{"compound": "LaYTa2O8", "space_group": "P2/c", "system": "superlattice, 2/2 stacking", "method": "SevenNet-0 (machine-learned potential)", "formation energy [eV/atom]": -3.3}
{"compound": "Mn2SSe2", "system": "sheet, 2L, θ = 180°, Se atop S", "method": "SOGGA", "vacuum work function [eV]": 5.3}
{"compound": "CaTlSCl", "system": "sheet", "method": "rev-vdW-DF2", "remark": "doubtful", "electron affinity [eV]": 4.3}
{"compound": "BaZnSbF", "space_group": "P4/nmm", "method": "DFT-PBEsol", "computed bandgap [eV]": 0.0}
{"compound": "WC-type TaC", "method": "DFT (r2SCAN)", "density of states within about 0.4 eV of the Fermi energy [states/eV per atom]": 0.722}
{"compound": "Nb2SiB", "space_group": "P63/mmc", "method": "DFT (LDA)", "density of states within about 0.4 eV of the Fermi energy [states/eV per atom]": 0.431}
{"compound": "Ti3Ta", "space_group": "Pmmn", "method": "DFT-PBEsol", "formation energy [eV/atom]": 0.1}
{"compound": "Pb4Cd2Se3S3", "space_group": "Pmmn", "system": "2 + 2 superlattice", "method": "DFT (r2SCAN)", "harmonic average of the effective mass of holes over crystal directions [m₀]": 0.266}
{"compound": "SiSSe", "space_group": "C2/m", "method": "r²SCAN+D3(BJ)", "volume per atom [Å³ per atom]": 26}
{"compound": "TiAlRu", "space_group": "Pmma", "system": "superlattice, 2/2 stacking", "method": "DFT-PBEsol", "density of states within about 0.4 eV of the Fermi energy [states/eV per atom]": 0.660, "G_VRH [GPa]": 65.13, "E_VRH [GPa]": 170.8, "Voigt-Reuss-Hill Poisson ratio ν_VRH": 0.311, "longitudinal wave speed cL in a polycrystal [km/s]": 6.011, "transverse elastic wave velocity in the polycrystal [km/s]": 3.146}
{"compound": "IrRh2Al3", "space_group": "P4/mmm", "method": "r²SCAN-L", "density of states within about 0.4 eV of the Fermi energy [states/eV per atom]": 0.328}
{"compound": "FeN2", "space_group": "Pnnm", "method": "mBEEF", "computed bandgap [eV]": 0.0}
{"compound": "IrCo4", "space_group": "I4/m", "method": "DFT (r2SCAN)", "density of states within about 0.4 eV of the Fermi energy [states/eV per atom]": 0.881, "spin polarization ratio near the Fermi energy [%]": -60.67, "highest spin moment of any atom [Bohr magnetons]": 1.906}
{"compound": "Pd4AgAuSn2", "space_group": "P4/mmm", "system": "1 + 1 superlattice", "method": "SCAN", "formation energy [eV/atom]": -0.4}
{"compound": "HfSb2", "space_group": "P4/nmm", "method": "vdW-DF-cx", "remark": "doubtful: it includes the strain energy of another functional's geometry", "formation energy [eV/atom]": -0.4}
{"compound": "FeCoZnSi", "space_group": "P4/mmm", "system": "1 + 1 superlattice", "method": "DFT-PBEsol", "formation energy [eV/atom]": -0.4}